compound	space group	method	remark	ΔE (vs. P3221 phase) [meV per atom]
stishovite (silicon(IV) oxide)	P4_2/mnm, #136	PBE	doubtful: it includes the strain energy of another functional's geometry	178.1